DFT results

Au₃NbSeTe₃ (R3m) by GGA-PBEsol -> elastic Debye temperature 161.7 K
RbH₂I (Pmmn) by PBEsol0 -> theoretical smallest direct gap 6.210 eV
tungsten digermanide (WGe₂) (I4/mmm), -1% biaxial strain parallel to (001) by r2SCAN+rVV10 -> density of states within about 0.2 eV of the Fermi level 0.212 states/eV per atom, mean Fermi velocity 4.761 10⁵ m/s, energy relative to the unstrained cell 4.320 meV/atom, mean in-plane stress, positive in tension -4.599 GPa
GaSiO₃ (P-31m) by BEEF-vdW -> bulk modulus 139 GPa
FeIrSi₂ (P4/mmm) by HSE06 hybrid DFT -> theoretical band gap 0.00 eV
Ca₂RhGaN (P4/mmm) by GGA-PBEsol -> bulk modulus 82 GPa
ErSeF (P4/nmm) by GGA-PBEsol -> density of states within about 0.2 eV of the Fermi level 2.255 states/eV per atom, spin polarisation near the Fermi level -86.57 %, largest spin moment on one atom 2.652 μB
Ta₄AuSiC₂ (P-6m2) by HSE06 hybrid DFT -> density of states within about 0.2 eV of the Fermi level 0.302 states/eV per atom
Ta2PdSi2 (Immm), on the lattice of Zr2PdSi2 by HSE06 hybrid DFT -> theoretical band gap 0.00 eV
InGa₃P₃Sb (Pm) by optPBE-vdW (remark: without LO-TO splitting) -> highest zone-center phonon 326 cm⁻¹
NbV3C4 (Pm-3m) by PET-OMAD-S (machine-learned potential) -> shear modulus (Hill average) 172.2 GPa, Young's modulus (Hill average) 433.2 GPa, elastic constant C11 596.1 GPa, elastic constant C12 149.2 GPa, elastic constant C44 144.5 GPa, Poisson's ratio (Hill average) 0.258
Sr6Bi3IBr2 (C2/m), +4.5% biaxial strain in the (001) plane, other dimensions held by MACE-MPA-0 (machine-learned potential) (remark: without LO-TO splitting) -> highest zone-center phonon 111 cm⁻¹